Computed values

Crystal  Case  Theory  Remark  Electron affinity [eV]
ScSb3Se2Te4  sheet  r2SCAN  doubtful  3.96